## CH3O adsorbed on Mo(321) with an I precoverage of 6.3 nm⁻², surface cell area 1.11 nm²
rev-vdW-DF2 results
remark: this method missed its lab check on clean surfaces
formation energy (against CH4(g), H2O(g) and H2(g)): -0.17 eV
change in adsorption energy from the clean surface (positive if weaker): 0.66 eV

## atomic H on acac-precovered Rh(211) (1.7 acac/nm²), 1.78 nm² cell, acac: acetylacetonate
RPBE//rev-vdW-DF2 results
remark: the same calculation in rev-vdW-DF2 missed its lab check on clean surfaces
formation energy (against H2(g)): -0.43 eV

## SiH3SiH2SiH2 on the Si-terminated (111) facet of TiSi2 (C54 structure) after preadsorption of 1.7 C6H6 per nm², surface cell area 1.82 nm²
r2SCAN+rVV10//rev-vdW-DF2 results
remark: the same calculation in rev-vdW-DF2 missed its lab check on clean surfaces; an adsorbed state may be short-lived
formation energy (against SiH4(g) and H2(g)): -0.93 eV

## SiH3SiHSiH3 on Si-terminated Mo3Si(110) with 3.0 preadsorbed CO per nm², surface cell area 1.35 nm²
rev-vdW-DF2 results
remark: this method missed its lab check on clean surfaces; an adsorbate has partly split
formation energy (against SiH4(g) and H2(g)): -2.11 eV
change in adsorption energy from the clean surface (positive if weaker): -0.01 eV

## F_O defect in a-Ga-Zn-O (Ga/Zn = 5/1), O site, pre-defect bonds to Ga of 1.85/1.85/1.89 Å, E_F = E_C, vs. ½F2 and ½O2
HISS results
remark: a learned potential made the glass; not checked against measurements; one site in one model; it settled at another place or with other bonds
formation energy (charge +1): 0.91 eV

## HCO on Ru(10-15) + 1.2 chd/nm² precoverage, 1.69 nm² cell, chd: 1,3-cyclohexadiene
rev-vdW-DF2 results
remark: this method missed its lab check on clean surfaces
formation energy (against CH4(g), H2O(g) and H2(g)): 0.88 eV

## atomic H adsorbed on Ni/Si-terminated NiSi(111) precovered with 1.9 Me-amd per nm², 1.54 nm² cell, Me-amd: N,N'-dimethylacetamidinate
r2SCAN+rVV10//rev-vdW-DF2 results
remark: the same calculation in rev-vdW-DF2 missed its lab check on clean surfaces; the search may have missed a lower arrangement of the layer
formation energy (against H2(g)): -0.69 eV

## oxygen vacancy near the interface between Al2O3 and In-terminated InAs(001), 4.5 Å into the amorphous Al2O3 from interface 2, the lower cation-terminated (001) face of InAs against Al2O3, at a site bonded to 3 Al, Fermi level at the VBM of InAs, against O2 molecules
HISS results
remark: one site in one model; includes a wider rearrangement of the stack; a nearby site is lower; a lower state of another sort isn't counted; a lower structure may be missing; not checked against measurements
formation energy (charge +2): 2.56 eV

## atomic C on CO-precovered Ir(111) (7.8 CO/nm²), surface cell area 1.03 nm²
r2SCAN+rVV10//rev-vdW-DF2 results
remark: the same calculation in rev-vdW-DF2 missed its lab check on clean surfaces
formation energy (against CH4(g) and H2(g)): 1.88 eV
change in adsorption energy from the clean surface (positive if weaker): 0.47 eV

## Hf(HN(CH3)2)(N(CH3)2)2Cp(NH) adsorbed on Hf/N-terminated HfN(100)
RPBE//rev-vdW-DF2 results
remark: the same calculation in rev-vdW-DF2 missed its lab check; some starts fell apart, so it may be short-lived
formation energy (against Hf(s), CH4(g), NH3(g) and H2(g)): 10.61 eV

## H_i in the interfacial region of Al2O3 on Ge(001), 0.7 Å into the amorphous Al2O3 from interface 1, the upper (001) face of Ge against Al2O3, bonded to 1 O at charge +1, bonded to 1 O at charge -1, Fermi level at the VBM of Ge, against H2 molecules
r²SCAN results
remark: one site in one model; its depth differs with its charge; not checked against measurements
formation energy (charge +1): -1.42 eV

## CH2CHN(CH2)CH2/Ni2Al3(10-11) (Al-terminated)
rev-vdW-DF2 results
remark: this method missed its lab check
formation energy (against CH4(g), NH3(g) and H2(g)): 2.92 eV

## Ni(tmeda)(CH3)Cl adsorbed on Al-terminated NiAl(100), tmeda: tetramethylethylenediamine
RPBE//rev-vdW-DF2 results
remark: the same calculation in rev-vdW-DF2 missed its lab check; a bond is so stretched that an adsorbate may be little more than its pieces
formation energy (against Ni(s), CH4(g), NH3(g), HCl(g) and H2(g)): 5.92 eV

## V_Si near the SiO2/4H-SiC(1-100) interface, 3.7 Å into the 4H-SiC from interface 1, at a site bonded to 4 C, Fermi level at the VBM of 4H-SiC, against Si
r²SCAN results
remark: one site in one model; the defect moves or rebonds away from this site; not checked against measurements
formation energy (charge +2): 4.95 eV
formation energy (charge +1): 5.77 eV
formation energy (charge 0): 7.36 eV

## V_Ga near the interface of SiO2 on the polar faces of GaN, 1.2 Å into the GaN from interface 2, the N face, (000-1), of GaN against SiO2, at a site bonded to 4 N, Fermi level at the VBM of GaN, against α-Ga
r²SCAN results
remark: one site in one model; includes a wider rearrangement of the stack; not converged with the cell's size; not checked against measurements
formation energy (charge +3): 3.23 eV
formation energy (charge +2): 3.67 eV
formation energy (charge +1): 4.52 eV
formation energy (charge 0): 5.54 eV

## an O vacancy near the interface of amorphous Al2O3 on monolayer MoS2, 3.8 Å into the amorphous Al2O3 from interface 2, at a site bonded to 3 Al, Fermi level at the VBM of monolayer MoS2, against O2 molecules
HSE06+D3(BJ) results
remark: one site in one model; a nearby site is lower; a lower state of another sort isn't counted; not converged with the cell's size; a lower structure may be missing; not checked against measurements
formation energy (charge +2): 2.11 eV

## Pt(CO) adsorbed on Si-terminated PtSi(011) (axes b < a < c) precovered with 15.8 Si per nm², surface cell area 1.58 nm²
rev-vdW-DF2 results
remark: this method missed its lab check on clean surfaces; the surface itself rearranges; the search may have missed a lower arrangement of the layer
formation energy (against Pt(s), CH4(g), H2O(g) and H2(g)): 0.40 eV
change in adsorption energy from the clean surface (positive if weaker): -0.79 eV

## O interstitial in amorphous In-Ga-O (In:Ga = 1:5), site where the defect resides as a peroxide in charge state 0, first O coordinated by Ga (1.97, 2.01 Å), second O by Ga (1.95 Å) and In (2.23 Å), Fermi level at the conduction band minimum, relative to ½O2
HSE06 results
remark: a learned potential made the glass; not checked against measurements, and a related check on crystals missed; a single hole may be bound too weakly; one site in one model
formation energy (charge -1): 0.34 eV

## interstitial H near the interface of HfSiO4 on Si(001), 4.1 Å into the amorphous HfSiO4 from interface 2, the lower (001) face of Si against HfSiO4, bonded to 1 O at charge +1, bonded to 1 Hf + 1 Si at charge -1, Fermi level at the VBM of Si, against H2 molecules
HISS results
remark: one site in one model; includes a wider rearrangement of the stack; not checked against measurements
formation energy (charge +1): -0.97 eV

## CHCCHCHC adsorbed on Al/Cu-terminated η2-CuAl(001) (axes b < c < a)
rev-vdW-DF2 results
remark: this method missed its lab check
formation energy (against CH4(g) and H2(g)): 6.72 eV

## interstitial H near the interface of amorphous HfO2 on monolayer WS2, 4.3 Å into the amorphous HfO2 from interface 1, bonded to 1 Hf + 1 O at charge +1, bonded to 2 Hf at charge -1, Fermi level at the VBM of monolayer WS2, against H2 molecules
r2SCAN+rVV10 results
remark: one site in one model; not checked against measurements
formation energy (charge +1): -1.33 eV
formation energy (charge 0): 2.46 eV

## interstitial H near the interface of Hf0.5Zr0.5O2/SiO2 on Si(001), 0.7 Å into the amorphous SiO2 from interface 1, the upper (001) face of Si against SiO2, bonded to 2 Si at charge +1, bonded to 1 Si at charge -1, Fermi level at the VBM of Si, against H2 molecules
HSE06 results
remark: one site in one model; its depth differs with its charge; not checked against measurements
formation energy (charge +1): 0.52 eV

## Al(CH3)Cp adsorbed on Al-terminated D023-ZrAl3(110)
r2SCAN+rVV10//rev-vdW-DF2 results
remark: the same calculation in rev-vdW-DF2 missed its lab check; some starts fell apart, so it may be short-lived
formation energy (against Al(s), CH4(g) and H2(g)): 6.03 eV

## SiHCl on Co/Si-terminated CoSi(100) with 13.7 preadsorbed Si atoms per nm², surface cell area 1.17 nm²
rev-vdW-DF2 results
remark: this method missed its lab check on clean surfaces
formation energy (against SiH4(g), HCl(g) and H2(g)): -1.28 eV
change in adsorption energy from the clean surface (positive if weaker): 0.52 eV